| Formula | Space group | Theory | Remark | Formation energy [eV per atom] | expt. |
|---|---|---|---|---|---|
| YbBi₂O₄I | P4/mmm, No. 123 | DFT-PBEsol | - | -1.74 | - |
| Hf₂Nb₃RuN₆ | Amm2, No. 38 | DFT-HSE06 | - | -1.00 | - |
| RhCu2Al4 | Cmmm | DFT-PBEsol | - | -0.50 | - |
| Cs₆H₂ClF₃ | Cm, No. 8 | r2SCAN+D3(BJ) | - | -1.91 | - |
| Mg5La | P4/mmm | DFT-r2SCAN | - | -0.05 | - |
| ordered Cd₀.₂Hg₀.₈S₀.₄Se₀.₆ | Imm2, No. 44 | DFT (LDA) | - | -0.30 | - |
| CoNi₃ | I4/mmm, No. 139 | DFT-r2SCAN | - | 0.00 | - |
| Ag₅RhPt₂ | P3m1, No. 156 | DFT-PBEsol | - | 0.07 | - |
| TiB2 | R-3m | SCAN | doubtful: it includes the strain energy of another functional's geometry | -0.70 | TiB2 (P6/mmm): formation enthalpy -72 kcal/mol, or -1.04 eV/atom (298 K) |
| TlCuTiTe₃ | P2₁/m, No. 11 | DFT-HSE06 | - | -0.59 | - |
| CaZrTeO₆ | P312, No. 149 | DFT-r2SCAN | - | -2.58 | - |
| WTiSn₂S₈ | C2/m, No. 12 | PET-OMAD-S (machine-learned potential) | - | -0.65 | - |